Calculated properties

Q: What does a collision-limit estimate on ωB97M(2)//PBE0-D3(BJ) give for the gas-phase reaction [InI3]2 → 2 InI3 (remark: not checked against measurements)?
A: The log10 of an upper bound on the high-pressure rate constant in s⁻¹ (200 °C) is 7.6, the log10 of an upper bound on the high-pressure rate constant in s⁻¹ (300 °C) is 9.6 and the log10 of an upper bound on the high-pressure rate constant in s⁻¹ (400 °C) is 11.0.

Task: estimate the DD-r2SCAN result for an interstitial N atom (N_i) in ZnGaInO4 (P2/m, #10) (cation-ordered structure, total magnetic moment 0 μB for q = +3 and 1 μB for q = +2) (remark: an unsure charge correction; such values missed their lab check).
Answer: emission width at 0 K (electron capture at charge +3) 0.57 eV

Q: What does DD-PBE0 give for V_O in amorphous In-Ga-Zn-O (In:Ga:Zn = 1:1:4 at. ratio) (EF at CBM, ½O2 as reference state, 156-atom structure no. 5) (remark: a learned potential made the glass; not checked against measurements; the highest saddle's energy is only estimated; corrected for the glass's own relaxation)?
A: The lowest formation energy plus long-range migration barrier (charge +2) is 4.48 eV.

Q: What does ωB97M-V//ωB97X-D3(BJ) give for gaseous AlCl3(NHMe2) (name: trichloro(dimethylamine)aluminium) (remark: not checked against measurements; the ion is at best metastable)?
A: The anion vertical detachment energy is 1.48 eV.

Task: estimate the r2SCAN+rVV10 result for BMe3 adsorbed on bare RuAl(110) (associative (non-dissociative) adsorption at 1.00 nm⁻²).
Answer: deformation energy of the surface 0.16 eV, deformation energy of the adsorbate 1.26 eV, interaction energy of the deformed adsorbate and surface -2.65 eV and nonlocal dispersion term of the adsorption energy -0.48 eV

Task: estimate the vdW-DF2 result for (CH3)2AlCl adsorbed on unterminated Ti(0001) (coverage 0.84 per nm², reacted: split into AlCH3 (on Ti), CH3 (on Ti) and Cl (on Ti), 1 Al-C and 1 Al-Cl bonds opened) (remark: the same calculation in r2SCAN+rVV10 missed its lab check; counts from the monomer, though the vapour can be largely dimers; other products may be lower).
Answer: reactive adsorption energy from the gas (negative if exothermic) -3.20 eV

Task: estimate the RPBE on rescaled r2SCAN geometries result for a free-standing (001) nanofilm (thickness 1.76 nm) of TaAs (I41md, #109) (12 atomic layers thick, inequivalent surfaces, Ta termination on top, T = 300 K, current ∥ the more conductive in-plane ⟨100⟩ axis) (remark: not checked against measurements).
Answer: ballistic conductance per width 6.74 G₀/nm, ballistic conductance per cross-sectional area 0.294 ×10¹⁵ S/m², ratio to the bulk's ballistic conductance per area 7.27, ratio to the bulk's conductivity (at the same constant relaxation time) 4.97 and share of the ballistic conductance in the majority spin channel 45 %

Task: estimate the r2SCAN-D4//ωB97X-D3(BJ) result for the gas-phase dissociation Ru(PH3) → Ru + PH3 (remark: not checked against measurements; a species has a lower, rearranged form; an atom's spin-orbit lowering may be too small).
Answer: bond dissociation energy at 0 K 1.12 eV

Q: What does DFT (r2SCAN) give for Ge_2Si≡Ge• near SiO2 on relaxed Si0.25Ge0.75(001) (0.5 Å into the Si0.25Ge0.75 from interface 2, total charge 0, reaction: Ge• + H2 → Ge-H + H) (remark: one path at one site in one model; the released atom ends up bonded, not free; more than one step, with one saddle converged; only H's modes are counted; the same calculation in HSE06 missed its lab check)?
A: The zero-point correction to the forward barrier (with hydrogen) is -0.092 eV, the zero-point correction to the forward barrier (with deuterium) is -0.065 eV, the zero-point correction to the reverse barrier (with hydrogen) is -0.192 eV, the zero-point correction to the reverse barrier (with deuterium) is -0.136 eV, the zero-point correction to the reaction energy (with hydrogen) is 0.100 eV and the zero-point correction to the reaction energy (with deuterium) is 0.070 eV.

Task: estimate the DFT (r2SCAN) result for the Σ77 (8-23)[11-2] symmetric tilt grain boundary in CsCl-type RhAl (remark: not checked against measurements).
Answer: work of separation 3.24 J/m²

Q: What does ωB97X-D3(BJ) give for gaseous GeH2(tBu) (name: (tert-butyl)dihydridogermanium)?
A: The Ge-H distance (center to ligand) is 1.551 Å, the Ge-C distance (center to ligand) is 1.981 Å, the C-Ge-H angle is 110 degrees and the H-Ge-H angle is 109 degrees.

Q: What does CCSD(T)//ωB97X-D3(BJ) give for TaF3Cl → TaF3 + Cl (gas phase) (remark: not checked against measurements)?
A: The bond dissociation energy at 0 K is 4.01 eV.

Task: estimate the DFT (r2SCAN) result for hexagonal wurtzite GaN containing scandium on 50% of cation sites, arranged as whole columns along [0001] (stress-free Ga24Sc24N48 supercell, lowest-barrier unconstrained polarization reversal pathway found in 48 f.u.) (remark: not checked against measurements).
Answer: switching barrier 67.8 meV per formula unit

Q: What does r2SCAN + harmonic transition-state theory give for a Si dangling bond (backed by two O and one Si) near the interface of SiO2 on Si(001) (model 2) (0.9 Å into the amorphous SiO2 from interface 1, total charge 0, reaction: Si-H → bare Si + H on a nearby anion) (remark: one path at one site in one model; a route with other bond changes is lower; only H's modes are counted; no tunnelling; the same calculation in HSE06 missed its lab check)?
A: The kinetic isotope effect on the forward rate, hydrogen over deuterium (at 125 °C) is 2.1, the kinetic isotope effect on the forward rate, hydrogen over deuterium (at 400 °C) is 1.7, the kinetic isotope effect on the reverse rate, hydrogen over deuterium (at 125 °C) is 4.0 and the kinetic isotope effect on the reverse rate, hydrogen over deuterium (at 400 °C) is 2.5.

Q: What does r2SCAN+rVV10//rev-vdW-DF2 give for the reaction NH* + O* → OH* + N* on Si-terminated CoSi2(111) precovered with 5.4 SiCl per nm² (periodic surface cell of 1.12 square nanometres) (remark: not checked against measurements; the products may have a lower form, or attract)?
A: The reaction energy (each species adsorbed separately) is 0.81 eV.

Q: What does DD-RSH-CAM give for an interstitial Cu atom (Cu_i) in bixbyite In2O3 (Ia-3, #206) (remark: a lower state may be missing; this method missed its lab check)?
A: The lowest stable charge is 0.00 e.

Q: What does RPBE//rev-vdW-DF2 give for the reaction C2H2* → 2 CH* on Ni/Si-terminated NiSi(111)?
A: The activation barrier from the adsorbed reactant is 1.75 eV and the energy of the transition state relative to the gas-phase reactant is -0.48 eV.

Task: estimate the r2SCAN on r2SCAN+rVV10 geometries result for a free-standing (010) film of 6 cation layers cut from non-polar orthorhombic (Pbcn) Hf0.5Zr0.5O2 (indexed on a 4.9 × 5.7 × 5.2 Å cell, Hf and Zr in alternate planes, with 1 H2O taken up on each face per 26 Å² cell) (remark: not checked against measurements; it may have no barrier to the lower form; sensitive to the arrangement of H; only metastable).
Answer: magnitude of the difference between its faces' vacuum levels 0.39 eV

Q: What does RPBE + harmonic transition-state theory on rescaled r2SCAN geometries and vibrations give for an extra F atom in amorphous Ti35Al15N50 (mean over cells, no tunneling) (remark: not checked against measurements; the glass itself settled at a saddle, which makes this unsure; a most stable site has a host atom moved to another place, and a lower one may have been missed; for H in metallic glasses such barriers are mostly above the measured ones; a learned potential made the glass; may be off by several orders of magnitude)?
A: The log10 of the diffusivity in m²/s (25 °C) is -50.4, the log10 of the diffusivity in m²/s (100 °C) is -41.6 and the log10 of the diffusivity in m²/s (400 °C) is -26.0.

Task: estimate the DFT-PBEsol result for a 4-atom Cu cluster on Si(100)-(2×1), with one H on each dimer atom (lowest form found, unreacted with the surface) (remark: the same calculation in r2SCAN+rVV10 missed its lab check; rests on an intact structure that is metastable against reacting with the surface; the flat form isn't level).
Answer: energy per atom relative to the bulk metal 1.15 eV, binding energy per atom against free atoms (positive if bound) 2.92 eV and energy to split into adsorbed clusters of 2 and 2 atoms 0.97 eV

Q: What does RPBE give for a single Al self-diffusion hop by the vacancy mechanism in AlAu (P21/m, #11) (jump between equivalent 2e Al sites (nearest neighbor Au at 2.59 Å), distance 3.43 Å, vector (0, -1, 0) in fractional coordinates, β = 92°) (remark: not checked against measurements)?
A: The energy barrier is 0.62 eV.

Q: What does DFT (r2SCAN) give for H interstitial in an amorphous In-Zn mixed oxide (In:Zn = 5:1 by moles of metal) (S1 (174-atom structural model)) (remark: a learned potential made the glass; not checked against measurements; the RPA puts such levels lower in energy)?
A: The transition level below conduction band (+1/-1, between each charge's most stable site, counting only the hydride at -1) is -1.35 eV.

Task: estimate the ωB97X-D3(BJ) result for gaseous Hf(vinyl)Cl3 (name: trichloro(vinyl)hafnium).
Answer: Hirshfeld charge on the Hf atom 0.69 e, Hirshfeld charge on the vinyl ligand -0.16 e and Hirshfeld charge on each Cl atom -0.18 e

Q: What does transition-state theory on ωB97M-V//r2SCAN+rVV10 give for the reaction O-[C3H9Si]* + Mo(NtBu)2(NMe2)2 → O-Mo(NtBu)2(NMe2)* + [C3H9Si]NMe2 (Mo(NtBu)2(NMe2)2 = bis(tert-butylimido)bis(dimethylamido)molybdenum) at a full inhibitor layer of (dimethylamino)trimethylsilane (bound by SiMe3(NMe2) + H* → SiC3H9* + C2H7N; 2.7 per nm²) on amorphous Al2O3 film surface with an areal OH density of 7.2/nm² (at a gas pressure of 10 Pa, in a 1.11 nm² simulation cell) (remark: not checked against measurements; crowded by its periodic images; one patch of a glass that a learned potential made; the slab has a lower form; with estimated vibrations)?
A: The log10 of the net rate per site in s⁻¹, ignoring competing reactions (150 °C) is -19.4, the log10 of the net rate per site in s⁻¹, ignoring competing reactions (250 °C) is -16.8 and the log10 of the net rate per site in s⁻¹, ignoring competing reactions (350 °C) is -15.0.